At the GLLB-SC level, the (001) BaAg$_{2}$GeS$_{4}$ surface (space group I222, no. 23) (8.0 Å film) shows a calculated direct band gap of 3.183 eV.
According to PBEsol, Nb$_{6}$RuAu (space group Pm$\bar{3}$, no. 200) has a D(E) averaged from about 0.4 eV below to about 0.4 eV above E$_{F}$ of 0.820 states/eV per atom.
According to PBEsol, K$_{2}$PdNiH$_{6}$ (space group P$\bar{3}$m1, no. 164) (remark: without LO-TO splitting) has a highest-frequency Γ mode without LO–TO splitting of 1504 1/cm.
At the r2SCAN+D3(BJ) level, a neutral Te antisite on the Zn site (TeZn) (site 2 of 7) in Zn$_{7}$S$_{6}$Te (space group R3m, no. 160) (42-atom cell, from the pure elements) shows an energy of formation of 4.2 eV.
According to optB88-vdW, CaY2Au3 (space group P4/mmm) (remark: doubtful: it includes the strain energy of another functional's geometry) has an E$_{f}$ of -0.9 eV atom⁻¹.
At the r2SCAN level, Y$_{5}$SiTe$_{5}$ (space group C2/m, no. 12) shows a mean bond length at the Y site for 6-fold coordination of 3.056 Å.
According to PBEsol, the (110) ordered Cd$_{0.5}$Zn$_{0.5}$S surface (space group Pmc2$_{1}$, no. 26) (10.2 Å film) has an ionization energy of 5.9 eV.
At the HSE06 level, ordered Mg$_{0.2}$Cd$_{0.8}$O (space group I4/m, no. 87) shows a calculated band gap E$_{g}$ of 1.3 eV.
At the PBEsol level, Cd2Zn4S2Te3Se (space group C2) shows an E$_{f}$ of -0.4 eV atom⁻¹.
At the PBEsol level, the (010) Y$_{2}$NiGe$_{6}$ surface (space group Amm2, no. 38) (5.9 Å film) shows a calculated band gap E$_{g}$ of 0.0 eV.
According to PBEsol, a neutral Sc vacancy (site 4 of 4) in Sc5In3N8 (space group Fmm2) (32-atom cell, from the pure elements) (remark: doubtful) has an energy of formation of 9.2 eV.
At the r2SCAN level, the (11$\bar{2}$0) SrCuP surface (space group P$\bar{6}$m2, no. 187) (18.2 Å film) shows a calculated band gap E$_{g}$ of 0.0 eV.
At the PBEsol level, the (11$\bar{2}$0) Ti$_{6}$GaN surface (space group R$\bar{3}$, no. 148) (3.8 Å film) shows a D(E) averaged from about 0.2 eV below to about 0.2 eV above E$_{F}$ of 1.422 states/eV per atom.
At the r2SCAN+rVV10 level, a neutral Mg monovacancy (VMg) (next to 1 Ga, 10 Mg and 1 Sn) in Mg$_{14}$GaSn (space group P$\bar{6}$m2, no. 187) (32-atom cell) shows a D(E) averaged from about 0.4 eV below to about 0.4 eV above E$_{F}$ of 0.395 states/eV per atom.
At the r2SCAN level, a film with its surfaces parallel to the (101) planes of LaRu$_{2}$Sb$_{2}$ (about 8 Å thick (on the ordered crystal's own axes), with P for the outermost Sb) shows a D(E) averaged from about 0.2 eV below to about 0.2 eV above E$_{F}$ of 0.871 states/eV per atom.
According to HSE06, Ti incorporated on the Al sublattice (TiAl) (6-fold site) in mullite-type Bi$_{2}$Al$_{4}$O$_{9}$ (1 in 8) has a calculated maximum bandgap in the neighbourhood of the Fermi energy of 2.663 eV, a calculated ε(lowest unoccupied) − ε(highest occupied) of 1.397 eV, a total magnetic moment per cell of 1 Bohr magnetons and a largest atomic spin magnetic moment of 0.749 Bohr magnetons.
According to LDA, O incorporated on the C sublattice (OC) (5-fold site) in Ti$_{2}$Al$_{2}$Hf$_{2}$C$_{5}$ (space group R$\bar{3}$m, no. 166) (1 in 15) has a D(E) averaged from about 0.4 eV below to about 0.4 eV above E$_{F}$ of 0.345 states/eV per atom.
According to PBEsol, Mg4MnPd5 (space group P4/mmm) (remark: not the ground state) has a lowest optical-branch frequency at the BZ center (negative for an imaginary mode) of 56.75 1/cm.
At the r2SCAN level, the (101) ordered Ba$_{2.5}$Ca$_{0.5}$Mg$_{2}$ surface (space group P4/mmm, no. 123) (8.4 Å film) (remark: doubtful) shows a D(E) averaged from about 0.2 eV below to about 0.2 eV above E$_{F}$ of 1.213 states/eV per atom.
At the vdW-DF-C09 level, Ba$_{2}$Ga$_{3}$Ge (space group P6/mmm, no. 191) (remark: doubtful: it includes the strain energy of another functional's geometry) shows an excess enthalpy over a mechanical mixture of P6/mmm BaGa$_{2}$ and P6/mmm BaGe$_{2}$ of -52.23 meV per atom.
According to r2SCAN+SOC, the (10$\bar{1}$0) Pt$_{5}$Al surface (space group P$\bar{6}$2m, no. 189) (4.1 Å film) has a work function of 5.3 eV.
According to PBEsol, a neutral Fe antisite on the Ag site (FeAg) (site 2 of 2) in FeAg$_{2}$ZnO$_{4}$ (space group P2/m, no. 10) (32-atom cell, from the pure elements) (remark: doubtful) has an energy of formation of 0.2 eV.
At the r2SCAN+SOC level, the (100) surface of Nb2WMo6 (space group C2/m) (12.1 Å film) shows a D(E) averaged from about 0.2 eV below to about 0.2 eV above E$_{F}$ of 0.635 states/eV per atom.
At the HSE06 level, the (001) AuBi surface (space group Fddd, no. 70) (11.6 Å film) shows a calculated band gap E$_{g}$ of 0.0 eV.